Calculated properties

When Ba$_2$PbF$_6$ (001) in No. 71 (d$_{slab}$ = 12.8 Å) is calculated with r²SCAN+rVV10, the electron affinity is 0.32 eV.
When a two-dimensional (2D) nanosheet of BiSbTe$_2$Se is calculated with DFT (PBEsol), the electron affinity is 4.65 eV.
We ran rVV10 on a sheet of Hf5S6Se4 in C2/m (1 layer) and found that its electron affinity is 5.13 eV.
When a two-dimensional (2D) nanosheet of BaSe$_2$O$_5$ (barium diselenite) in No. 15 (1-layer-thick film) is calculated with r²SCAN+D3(BJ), the electron affinity is 2.84 eV.
When the (110) surface of chalcopyrite CuGaSe2 in I-42d (5.9 Å film) is calculated with HSEsol, the electron affinity is 4.69 eV. Experiment gives CuGaSe2 (I-42d) an electron affinity of 4 eV.
We ran DFT-LDA on a two-dimensional (2D) nanosheet of ordered GeS$_{0.25}$Se$_{0.75}$ and found that its electron affinity is 3.62 eV.
We ran DFT (PBEsol) on Y$_2$NiF$_8$ (110) in No. 12 (d$_{slab}$ = 11.0 Å) and found that its electron affinity is 3.78 eV.
When a two-dimensional (2D) nanosheet of NbS$_2$H in No. 160 (thickness of 4 layers) is calculated with mTASK (remark: doubtful), the electron affinity is 3.90 eV.
We ran TASK on the (11-20) surface of BaCaAs2 in P-6m2 (11.8 Å film) and found that its electron affinity is 2.09 eV.
When Ag$_2$AlBSe$_4$ (100) in No. 82 (d$_{slab}$ = 14.4 Å) is calculated with PBEsol+D3(BJ), the electron affinity is 4.79 eV.
When In$_2$S$_2$Se (001) in No. 15 (d$_{slab}$ = 8.9 Å) is calculated with r2SCAN meta-GGA, the electron affinity is 4.62 eV.
We ran r²SCAN+rVV10 on a two-dimensional (2D) nanosheet of TaVMo$_2$O$_{11}$ in No. 160 (1-layer-thick film) (remark: doubtful) and found that its electron affinity is 7.37 eV.
When KRhSe$_2$ (10-10) in No. 164 (d$_{slab}$ = 16.5 Å) is calculated with r2SCAN meta-GGA, the electron affinity is 3.02 eV.
We ran rMS-RPBEl on Ba$_2$SrWO$_6$ (010) in No. 12 (d$_{slab}$ = 6.0 Å) and found that its electron affinity is 1.57 eV.
When a sheet of SnZnSe2 in P63mc (3 layers) is calculated with HISS (remark: doubtful), the electron affinity is 6.78 eV.
We ran DFT (PBEsol) on the (001) surface of YCrO3 in Pnma (10.4 Å film) (remark: not the ground state) and found that its electron affinity is 3.45 eV.
We ran N12 on the (100) surface of RaAgPoF in P4/nmm (4.7 Å film) and found that its electron affinity is 2.66 eV.
We ran r²SCAN+rVV10 on the (100) surface of Ba4SbI5 in C2/m (10.1 Å film) and found that its electron affinity is 2.50 eV.
We ran SOGGA on MnZnF$_4$ (010) in No. 14 (d$_{slab}$ = 7.2 Å) (remark: not the ground state) and found that its electron affinity is 4.36 eV.
When a two-dimensional (2D) nanosheet of ordered MoSe$_{1.5}$Te$_{0.5}$ is calculated with HSE06 hybrid DFT (remark: doubtful), the electron affinity is 4.07 eV.
We ran vdW-DF-C09 on In$_3$NP$_2$ (110) in No. 36 (d$_{slab}$ = 3.8 Å) and found that its electron affinity is 3.36 eV.
We ran DFT (PBEsol) on ordered Mg$_{0.5}$Cd$_{0.5}$S (11-20) in No. 160 (d$_{slab}$ = 4.1 Å) and found that its electron affinity is 3.61 eV.
We ran DFT-LDA on the (10-10) surface of Pb3SnS4 in R-3m (3.6 Å film) and found that its electron affinity is 4.12 eV.
We ran HSEsol on BaCaZnAs$_2$ (110) in No. 36 (d$_{slab}$ = 12.5 Å) and found that its electron affinity is 1.73 eV.